Computed values

Crystal, Case, Theory, Remark, Atomic s spin population ρ_s in the PAW sphere [electrons]
InGaZnO4 in a low-density amorphous state at 5.24 g/cm³, "H atom (neighbours Zn at 1.64 Å (which has 2 O), Zn at 1.71 Å (3 O); nearest O at 2.79 and 3.03 Å) at an O vacancy holding one H (charge 0; as H on metal; the missing O was bonded to 2 Ga and 1 Zn; nearest metals Zn at 1.6 Å, Ga at 1.9 Å, Ga at 2.7 Å, Zn at 2.8 Å and Zn at 3.6 Å)", LAK on r2SCAN geometries, a learned potential made the glass; this form is never the stable one in HSE06, 0.020